According to LC-ωPBE-D3(BJ)/SMD//B3LYP-D4, the aqueous-phase attack of the NH$_{2}$O⁻ ion that cleaves the Si–N bond of Si(NH$_{2}$)$_{3}$-NH$_{2}$ (a cluster representing silicon nitride) (3 further explicit waters, etchant at 1 mol/L, associative path) (remark: this method missed its lab check; ωB97M-V's Si-N barriers are far below those from measured etch rates) has a Gibbs energy barrier at 25 °C (largest rise from the reactants or any minimum reached first) of 58.3 kJ/mol and a log10 of the Eyring rate per bond in s⁻¹ (25 °C, 1 mol/L of etchant) of 2.6.

At the PBE0-D3(BJ)/SMD//B3LYP-D4 level, neutral aqueous hydrolysis of Si(OH)$_{3}$–OSiF$_{3}$ (a cluster mimicking SiO$_{2}$) at the Si–O bond (3 further explicit waters, in pure water, associative path) (remark: this method missed its lab check) shows a Gibbs energy barrier at 25 °C (largest rise from the reactants or any minimum reached first) of 73.1 kJ/mol and a log10 of the Eyring rate per bond in s⁻¹ (25 °C, in pure water) of 0.0.